Crystal; Case; Method; Remark; Result
Al(CH3)3 adsorbed on Al-precovered Mo(321) with 5.4 Al atoms per nm²; 1.11 nm² cell; rev-vdW-DF2; "this method missed its lab check on clean surfaces; an adsorbed state may be short-lived; it may split as it lands"; "adsorption energy (negative if bound) -1.62 eV; change in adsorption energy from the clean surface (positive if weaker) 0.84 eV"
a-InZnO (In:Zn = 1:5); "O atom (neighbours Zn at 1.91 Å (which has 4 O), Zn at 1.94 Å (4 O), Zn at 2.00 Å (4 O), Zn at 2.01 Å (3 O); 2.55 Å from the defect) at interstitial H (charge -1; as H on metal; nearest metals Zn at 1.7 Å, Zn at 1.8 Å, Zn at 2.2 Å, Zn at 2.7 Å and Zn at 2.7 Å)"; r2SCAN ΔSCF; "not checked against measurements; a learned potential made the glass; usually not the lowest form at this charge; without the cell's charged background, about 0.2 eV higher per unit of positive charge"; core-level O 1s binding-energy shift (relative to its element's mean in the defect-free film) 0.11 eV
amorphous In-Ga-Zn oxide (In:Ga:Zn = 2:3:1); "O atom (bonded to 2 In and 1 Ga; 2.98 Å from the defect) at interstitial H (charge -1; as a hydroxyl; nearest metals In at 2.6 Å, In at 2.7 Å, In at 2.7 Å, In at 2.8 Å and In at 2.9 Å)"; HSE06 on r2SCAN geometries; "such values missed their lab check; a learned potential made the glass; it may ionize in a larger cell; metals trap two of the electrons, and in HSE06 such forms are almost never as stable as charge +1; includes a lasting rearrangement of the glass"; quadrupole coupling C_Q of ¹⁷O 4.54 MHz
Si vacancy near the interface of SiO2 on the (0001) and (000-1) faces of 4H-SiC; 0.7 Å into the 4H-SiC from interface 1, the Si face, (0001), of 4H-SiC against SiO2; DFT-HSE06; "one site in one model; this method missed its lab check"; transition level above valence band of 4H-SiC (-2/-3) 2.83 eV